{"compound": "gas-phase reaction Fe(acac)3 + H2O → Fe(OH)(acac)2 + Hacac", "system": "acac: acetylacetonato", "method": "PBE0-D3(BJ)", "remark": "not checked against measurements; a ground state's spin is unsure", "reaction enthalpy at 298 K [kJ/mol]": 51.5, "reaction entropy at 298 K and 1 bar [J/(mol K)]": 60}
{"compound": "the gas-phase reaction AlH2Cp → AlH2 + Cp", "method": "rev-vdW-DF2//PBE0-D3(BJ)", "remark": "not checked against measurements", "reaction enthalpy at 298 K [kJ/mol]": 316.7}
{"compound": "gas-phase reaction cyclo[CH(SiI3)CHCHCHCH] → cyclo[CHCHCHCHCHI] + SiI2", "method": "optB88-vdW//PBE0-D3(BJ)", "remark": "not checked against measurements", "reaction enthalpy at 298 K [kJ/mol]": 243.8}
{"compound": "gas-phase reaction CH3NH2 → CH2NH + H2", "method": "optB88-vdW//PBE0-D3(BJ)", "remark": "not checked against measurements", "reaction enthalpy at 298 K [kJ/mol]": 97.1}
{"compound": "gas-phase reaction SbH2Ph → SbH + C6H6", "method": "PBE0-D3(BJ)", "remark": "not checked against measurements", "reaction enthalpy at 298 K [kJ/mol]": 67.3, "reaction entropy at 298 K and 1 bar [J/(mol K)]": 107}
{"compound": "homogeneous gas reaction in which Ni(CO)3 oxidatively adds HCl to afford NiHCl(CO)3", "method": "r2SCAN-D4//ωB97X-D3(BJ)", "remark": "the same calculation in ωB97M-V missed its lab check on transition metals' reaction enthalpies", "reaction enthalpy at 298 K [kJ/mol]": 19.7}
{"compound": "gas-phase reaction Hf(CH3O)3Cp + cyclo[NHSiH2NHSiH2] → Hf(cyclo[NSiH2NHSiH2])(CH3O)3 + CpH", "system": "second reactant: a molecular model of a silazane ring of two Si; surface modeled: silicon nitride", "method": "PBE0-D3(BJ)//ωB97X-D3(BJ)", "remark": "not checked against measurements; a structure keeps a stray imaginary mode", "reaction enthalpy at 298 K [kJ/mol]": 48.8}
{"compound": "the gas-phase oxidative addition Co(CO)3 + NH3 → CoH(NH2)(CO)3", "method": "PBE0-D3(BJ)//ωB97X-D3(BJ)", "remark": "the same calculation in ωB97M-V missed its lab check on transition metals' reaction enthalpies; a species has a lower, rearranged form", "reaction enthalpy at 298 K [kJ/mol]": 50.7}
{"compound": "insertion ZrF4(g) + SiH2(g) → Zr(SiH2F)F3(g)", "method": "CCSD(T)//ωB97X-D3(BJ)", "remark": "the same calculation in ωB97M-V missed its lab check on transition metals' reaction enthalpies", "reaction enthalpy at 298 K [kJ/mol]": -109.2}
{"compound": "gas-phase reaction Ti(MeCp)(OiPr)3 → Ti(MeCp)H(OiPr)2 + Me2CO", "method": "ωB97M-V//PBE0-D3(BJ)", "remark": "not checked against measurements", "reaction enthalpy at 298 K [kJ/mol]": 176.4, "Gibbs energy of reaction at 298 K and 1 bar [kJ/mol]": 121, "Gibbs energy of reaction at 500 K and 1 bar [kJ/mol]": 81, "Gibbs energy of reaction at 700 K and 1 bar [kJ/mol]": 42}
{"compound": "reaction of ZrCl4 with HI to form ZrCl3I and HCl in the gas phase", "method": "r2SCAN-D4//ωB97X-D3(BJ)", "remark": "the same calculation in ωB97M-V missed its lab check on transition metals' reaction enthalpies", "reaction enthalpy at 298 K [kJ/mol]": 14.9}
{"compound": "the gas-phase reaction RhCl(PF3)2 → Rh(PF3)2 + Cl", "method": "ωB97M-V//PBE0-D3(BJ)", "remark": "not checked against measurements", "reaction enthalpy at 298 K [kJ/mol]": 356.2}
{"compound": "gas-phase reaction CoBr2 + NH3 → CoBr(NH2) + HBr", "method": "PBE0-D3(BJ)", "remark": "not checked against measurements", "reaction enthalpy at 298 K [kJ/mol]": 113.8, "reaction entropy at 298 K and 1 bar [J/(mol K)]": 22}
{"compound": "gas-phase reaction SiCl3(CH2CH2CH3) + Si(O)(OSiH3)2 → SiCl(OSiH3)2(OSiCl2(CH2CH2CH3))", "system": "second reactant: a molecular model of a silanone, which is an Si=O; surface modeled: silica", "method": "PW6B95-D3(BJ)//ωB97X-D3(BJ)", "remark": "not checked against measurements", "reaction enthalpy at 298 K [kJ/mol]": -323.0}
{"compound": "the gas-phase reaction RuO4 + Si(CH3)(OSiH3)3 → RuO3(OSi(OSiH3)3)(CH3)", "system": "second reactant: a molecular model of a methyl; surface modeled: a low-k organosilicate", "method": "PBE0-D3(BJ)//ωB97X-D3(BJ)", "remark": "not checked against measurements; a species has a lower, rearranged form", "reaction enthalpy at 298 K [kJ/mol]": -15.1}
{"compound": "the gas-phase reaction Ru(C6H6)(chd) → Ru(chd) + C6H6", "system": "chd: 1,3-cyclohexadiene", "method": "r2SCAN-D4//PBE0-D3(BJ)", "remark": "not checked against measurements", "reaction enthalpy at 298 K [kJ/mol]": 307.2}
{"compound": "gas-phase reaction InH2(NEt2) → InH2(NHEt) + C2H4", "method": "PBE0-D3(BJ)", "remark": "not checked against measurements", "reaction enthalpy at 298 K [kJ/mol]": 86.3, "reaction entropy at 298 K and 1 bar [J/(mol K)]": 166}
{"compound": "gas-phase reaction SiCl3CH2CHCH2 → SiCl3CHCHCH2 + H", "method": "RPBE//PBE0-D3(BJ)", "remark": "not checked against measurements", "reaction enthalpy at 298 K [kJ/mol]": 325.3}
{"compound": "gas-phase ligand exchange Rh(cod)Cp + Al(CH3)3 → Rh(CH3)(cod) + Al(CH3)2Cp", "system": "cod: 1,5-cyclooctadiene", "method": "PW6B95-D3(BJ)//ωB97X-D3(BJ)", "remark": "not checked against measurements", "reaction enthalpy at 298 K [kJ/mol]": 142.5}
{"compound": "gas-phase reaction Zr(OEt)4 + HF → ZrF(OEt)3 + EtOH", "method": "CCSD(T)//PBE0-D3(BJ)", "remark": "not checked against measurements", "reaction enthalpy at 298 K [kJ/mol]": -39.4}
{"compound": "gas-phase abstraction Ru(dmbd)(CO)3 + H → Ru(CH3C(CH2)C(CH2)CH2)(CO)3 + H2", "system": "dmbd: 2,3-dimethylbutadiene", "method": "ωB97M-V//ωB97X-D3(BJ)", "remark": "this method missed its lab check on transition metals' reaction enthalpies", "reaction enthalpy at 298 K [kJ/mol]": -40.6, "Gibbs energy of reaction at 100 °C and 1 bar [kJ/mol]": -49.2, "Gibbs energy of reaction at 200 °C and 1 bar [kJ/mol]": -51.9, "Gibbs energy of reaction at 300 °C and 1 bar [kJ/mol]": -54.6, "Gibbs energy of reaction at 400 °C and 1 bar [kJ/mol]": -57.5}
{"compound": "reaction of Rh(CH2CHCH2)3 with CH3OH to form Rh(CH2CHCH2)2(CH3O) and CH3CHCH2 in the gas phase", "method": "ωB97M-V//ωB97X-D3(BJ)", "remark": "this method missed its lab check on transition metals' reaction enthalpies", "reaction enthalpy at 298 K [kJ/mol]": 63.7, "Gibbs energy of reaction at 100 °C and 1 bar [kJ/mol]": 53.3, "Gibbs energy of reaction at 200 °C and 1 bar [kJ/mol]": 50.9, "Gibbs energy of reaction at 300 °C and 1 bar [kJ/mol]": 48.6, "Gibbs energy of reaction at 400 °C and 1 bar [kJ/mol]": 46.5}
{"compound": "gas-phase reaction Al(hfac)Cl2 → Al(CF3)Cl2 + CF3C(O)CHCO", "system": "hfac: hexafluoroacetylacetonate", "method": "ωB97M-V//PBE0-D3(BJ)", "remark": "not checked against measurements", "reaction enthalpy at 298 K [kJ/mol]": 352.3}
{"compound": "gas-phase reaction Ti(OiPr)4 + NH3 → Ti(NH2)(OiPr)3 + iPrOH", "method": "ωB97M-V//PBE0-D3(BJ)", "remark": "not checked against measurements", "reaction enthalpy at 298 K [kJ/mol]": 73.3, "Gibbs energy of reaction at 298 K and 1 bar [kJ/mol]": 57, "Gibbs energy of reaction at 500 K and 1 bar [kJ/mol]": 43, "Gibbs energy of reaction at 700 K and 1 bar [kJ/mol]": 28}